First-principles data

Formula	Case	Theory	Remark	Initial-state contribution to the O 1s binding energy shift from the average over O atoms in the defect-free film [eV]	Initial-state ΔBE(O 1s) vs. the same atom without the defect [eV]
amorphous oxide of Ga and Zn in the atomic ratio 5:1	O atom (bonded to 3 Ga; 3.61 Å from the defect) at interstitial H (charge -1; as a hydroxyl; nearest metals Ga at 2.4 Å, Ga at 2.5 Å, Ga at 2.5 Å, Ga at 2.7 Å and Ga at 2.9 Å)	r2SCAN meta-GGA	not checked against measurements; a learned potential made the glass; metals trap two of the electrons; includes a lasting rearrangement of the glass; without the cell's charged background, about 0.2 eV higher per unit of positive charge; with the core hole its sign may differ	-0.57	0.04
a-InGaZnO (In:Ga:Zn = 1:4:1)	O atom (bonded to 2 Ga and 1 Zn; 3.80 Å from the defect) at interstitial H (charge -1; as a hydroxyl; nearest metals Zn at 2.4 Å, Ga at 2.5 Å, In at 2.6 Å, Zn at 2.7 Å and Zn at 2.7 Å)	r2SCAN meta-GGA	not checked against measurements; a learned potential made the glass; it may ionize in a larger cell; metals trap two of the electrons, and in HSE06 such forms are almost never as stable as charge +1; without the cell's charged background, about 0.2 eV higher per unit of positive charge; with the core hole its sign may differ	-0.19	-0.07
am-InGaZnO4	O atom (bonded to 2 In and 1 Ga; 3.07 Å from the defect) at an O vacancy with one H 3.4 Å away (charge -1; as H on metal; the missing O was bonded to 3 In and 1 Ga; the metals nearest to the vacant site are Ga at 1.5 Å, Zn at 1.9 Å, Ga at 2.2 Å, Zn at 3.2 Å and Ga at 3.3 Å)	r2SCAN meta-GGA	not checked against measurements; a learned potential made the glass; metals trap two of the electrons, and in HSE06 such forms are almost never as stable as charge +1; without the cell's charged background, about 0.2 eV higher per unit of positive charge; with the core hole its sign may differ	-0.80	-0.22
amorphous oxide of In and Ga in the atomic ratio 1:5	O atom (bonded to 1 In and 2 Ga; 3.02 Å from the defect) at interstitial H (charge -1; as H on metal; nearest metals Ga at 1.6 Å, Ga at 2.3 Å, Ga at 2.4 Å, Ga at 2.8 Å and Ga at 3.0 Å)	r2SCAN meta-GGA	not checked against measurements; a learned potential made the glass; usually not the lowest form at this charge; without the cell's charged background, about 0.2 eV higher per unit of positive charge; with the core hole its sign may differ	-0.21	-0.05
amorphous oxide of Ga and Zn in the atomic ratio 1:1	O atom (bonded to 2 Ga and 1 Zn; 2.89 Å from the defect) at an O vacancy holding one H (charge +1; as H on metal; the missing O was bonded to 2 Ga and 1 Zn; nearest metals Ga at 1.8 Å, Zn at 2.1 Å, Ga at 2.8 Å, Zn at 2.9 Å and Ga at 3.2 Å)	r2SCAN meta-GGA	not checked against measurements; a learned potential made the glass; without the cell's charged background, about 0.2 eV higher per unit of positive charge; with the core hole its sign may differ	-0.10	0.03
amorphous In-Ga-Zn oxide (In:Ga:Zn = 5:1:3)	O atom (bonded to 4 In; 3.03 Å from the defect) at interstitial H (charge +1; as a hydroxyl; nearest metals Ga at 2.3 Å, In at 2.5 Å, Ga at 2.8 Å, In at 2.9 Å and Zn at 3.0 Å)	r2SCAN meta-GGA	not checked against measurements; a learned potential made the glass; includes a lasting rearrangement of the glass; without the cell's charged background, about 0.2 eV higher per unit of positive charge; with the core hole its sign may differ	-0.17	0.22
amorphous oxide of In and Ga in the atomic ratio 1:1	O atom (bonded to 1 In and 2 Ga; 3.65 Å from the defect) at interstitial H (charge +1; as a hydroxyl; nearest metals In at 2.5 Å, Ga at 2.5 Å, Ga at 2.7 Å, Ga at 3.1 Å and Ga at 3.1 Å)	r2SCAN meta-GGA	not checked against measurements; a learned potential made the glass; includes a lasting rearrangement of the glass; without the cell's charged background, about 0.2 eV higher per unit of positive charge; with the core hole its sign may differ	0.13	0.08
amorphous oxide of In and Ga in the atomic ratio 2:1	O atom (bonded to 3 In and 1 Ga; 2.96 Å from the defect) at an O vacancy (charge 0; the missing O was bonded to 2 In and 1 Ga; nearest metals In at 1.7 Å, Ga at 1.9 Å, In at 2.4 Å, In at 3.4 Å and In at 3.4 Å)	r2SCAN meta-GGA	not checked against measurements; a learned potential made the glass; it may ionize in a larger cell; with the core hole its sign may differ	0.06	0.11
amorphous In-Ga-Zn oxide (In:Ga:Zn = 4:1:1)	O atom (bonded to 3 In, 1 Ga and 1 Zn; to 3 In and 1 Zn without the defect; 3.27 Å from the defect) at interstitial H (charge +1; as a hydroxyl; nearest metals Ga at 2.7 Å, In at 2.7 Å, In at 2.8 Å, In at 2.9 Å and In at 3.0 Å)	r2SCAN meta-GGA	not checked against measurements; a learned potential made the glass; includes a lasting rearrangement of the glass; without the cell's charged background, about 0.2 eV higher per unit of positive charge; with the core hole its sign may differ	0.12	0.22
amorphous In-Ga oxide (In:Ga = 1:2)	O atom (bonded to 3 In; 3.09 Å from the defect) at interstitial H (charge +1; as a hydroxyl; nearest metals Ga at 2.3 Å, Ga at 2.4 Å, In at 2.5 Å, Ga at 3.0 Å and In at 3.0 Å)	r2SCAN meta-GGA	not checked against measurements; a learned potential made the glass; without the cell's charged background, about 0.2 eV higher per unit of positive charge; with the core hole its sign may differ	-0.34	0.07
a-InGaZnO (In:Ga:Zn = 2:1:3)	O atom (bonded to 1 In and 3 Zn; 3.86 Å from the defect) at interstitial H (charge -1; as a hydroxyl; nearest metals Zn at 2.6 Å, Zn at 2.6 Å, In at 2.6 Å, In at 2.8 Å and In at 2.8 Å)	r2SCAN meta-GGA	not checked against measurements; a learned potential made the glass; it may ionize in a larger cell; metals trap two of the electrons, and in HSE06 such forms are almost never as stable as charge +1; includes a lasting rearrangement of the glass; without the cell's charged background, about 0.2 eV higher per unit of positive charge; with the core hole its sign may differ	-0.17	0.24
amorphous oxide of In and Zn in the atomic ratio 1:2	O atom (bonded to 2 In and 2 Zn; 2.96 Å from the defect) at interstitial H (charge -1; as H on metal; nearest metals Zn at 1.8 Å, In at 2.0 Å, Zn at 2.8 Å, Zn at 3.0 Å and In at 3.0 Å)	r2SCAN meta-GGA	not checked against measurements; a learned potential made the glass; usually not the lowest form at this charge; without the cell's charged background, about 0.2 eV higher per unit of positive charge; with the core hole its sign may differ	0.39	-0.21
amorphous oxide of In and Zn in the atomic ratio 1:3	O atom (bonded to 4 Zn; 2.98 Å from the defect) at two interstitial H from a split H2 (charge 0; as one H on metal and a hydroxyl; the metals nearest to either H are Zn at 1.6 Å, Zn at 1.7 Å, Zn at 2.5 Å, Zn at 2.5 Å and In at 2.7 Å)	r2SCAN meta-GGA	not checked against measurements; a learned potential made the glass; includes a lasting rearrangement of the glass; with the core hole its sign may differ	0.41	-0.01
a-InGaZnO (In:Ga:Zn = 1:3:6)	O atom (bonded to 2 Ga and 1 Zn; 3.06 Å from the defect) at an O vacancy (charge +2; the missing O was bonded to 1 Ga and 2 Zn; nearest metals Zn at 1.8 Å, Ga at 2.4 Å, Zn at 2.5 Å, Zn at 2.7 Å and Ga at 2.8 Å)	r2SCAN meta-GGA	not checked against measurements; a learned potential made the glass; includes a lasting rearrangement of the glass; without the cell's charged background, about 0.2 eV higher per unit of positive charge; with the core hole its sign may differ	0.12	-0.04
amorphous In-Ga-Zn oxide (In:Ga:Zn = 1:2:1)	O atom (bonded to 2 In and 1 Ga; 2.54 Å from the defect) at an O vacancy with one H 2.4 Å away (charge -1; as H on metal; the missing O was bonded to 3 Ga; the metals nearest to the vacant site are Ga at 1.4 Å, Zn at 2.0 Å, Ga at 2.3 Å, Zn at 3.0 Å and Ga at 3.2 Å)	r2SCAN meta-GGA	not checked against measurements; a learned potential made the glass; metals trap two of the electrons, and in HSE06 such forms are almost never as stable as charge +1; without the cell's charged background, about 0.2 eV higher per unit of positive charge; with the core hole its sign may differ	-0.13	0.12
amorphous oxide of Ga and Zn in the atomic ratio 1:2	O atom (bonded to 1 Ga and 2 Zn; to 1 Ga and 3 Zn without the defect; 3.01 Å from the defect) at an O vacancy (charge +2; the missing O was bonded to 1 Ga and 3 Zn; nearest metals Zn at 2.5 Å, Zn at 2.7 Å, Zn at 2.8 Å, Zn at 2.9 Å and Ga at 3.0 Å)	r2SCAN meta-GGA	not checked against measurements; a learned potential made the glass; includes a lasting rearrangement of the glass; without the cell's charged background, about 0.2 eV higher per unit of positive charge; with the core hole its sign may differ	-0.37	-0.37